Simulation summary

DFT (PBEsol) predicts that cubic intermetallic Cu4InSn (#216) has a lowest ω_opt(Γ) (< 0 if imaginary) of 56.46 1/cm, an electron-phonon interaction constant lambda of 0.273 and an electron mean free path (EMFP) at 300 K of 16.01 nm.
PET-OMat-S (machine-learned potential) gives hexagonal AlBr2I (#194) a volume per atom of 33.0 A^3/atom.
TM gives tetragonal intermetallic InPdAu6 (#139) a volume per atom of 17.1 A^3/atom.
HSE06+D3 predicts that monoclinic C2BiO3 (#12) has a theoretical bandgap energy of 3.58 eV.
hybrid DFT (HSE06) gives trigonal CaMn2As2 (calcium manganese arsenide) (#164) (under biaxial strain of +3% in the (0001) plane) (remark: not the ground state) a largest local magnetic moment (spin contribution) of 4.628 Bohr magnetons, an energy difference ΔE with respect to the unstrained lattice of 16.05 meV per atom and a mean in-plane normal stress in the tension-positive convention of 3.553 GPa.
hybrid DFT (HSE06) predicts that In3P2 (R-3m) (on the lattice of In3As2) has a density of electronic states g(E) within roughly 0.2 eV on either side of the Fermi level of 0.212 states/eV per atom.
hybrid DFT (HSE06) predicts that tetragonal Rb2AgIrCl6 (rubidium silver iridium chloride) (#87) (remark: doubtful) has an average electron effective mass of 0.54 mₑ.
r2SCAN0 gives trigonal lanthanum yttrium oxide (#156) ((1+1) SL) a theoretical bandgap energy of 6.56 eV.